With r²SCAN+rVV10, we obtain for a single O adatom on bare W-terminated WC(0001) a d_min(adatom–W) at the saddle point of the lowest-energy hopping path of 2.00 Å, an adatom height at the transition state of the easiest hop, relative to the clean surface's outermost atom of 1.29 Å, a net Bader charge at the saddle point of the lowest-energy hopping path of -1.18 e and an unsigned Hirshfeld spin moment of the adatom in the transition state for the easiest hop of 0.00 μB.
With BEEF-vdW + harmonic transition-state theory on rescaled rev-vdW-DF2 geometries and vibrations, we obtain for O in-diffusion at Al/Ir-terminated IrAl(110) (5.9 O/nm² (3/cell), weakest-bound adatom, surface → subsurface (≤ 2.15 Å deep), most stable site of each, rest on the surface) (remark: not checked against measurements; rough, as the saddle is mainly a motion of other atoms; the saddle leads to a state with another adatom moved) a decimal logarithm of the rate constant k in reciprocal seconds at 200 °C of -15.6, a decimal logarithm of the rate constant k in reciprocal seconds at 300 °C of -10.6 and a decimal logarithm of the rate constant k in reciprocal seconds at 400 °C of -7.1.
With DFT-r2SCAN, we obtain for an O atom (bonded to 1 Ga and 3 Zn; 3.08 Å from the defect) at an O vacancy holding one H (charge +1; as H on metal; the missing O was bonded to 4 Zn; nearest metals Zn at 1.9 Å, Zn at 2.0 Å, Zn at 2.0 Å, Zn at 2.4 Å and Zn at 3.1 Å) in amorphous GaZnO_x (Ga/Zn = 1/5) (remark: such values missed their lab check; a learned potential made the glass) a ¹⁷O quadrupole coupling constant (C_Q) of 5.40 MHz and a quadrupolar asymmetry parameter η_Q of 0.14.
With DFT-HSE06, we obtain for interstitial H in amorphous In-Al oxide (In:Al = 2:1) (12 sampled sites that can trap electrons, Fermi level at the conduction band minimum) (remark: a learned potential made the glass; not checked against measurements) a sites stable in the +1 charge state, as a share of all sites of 100 %.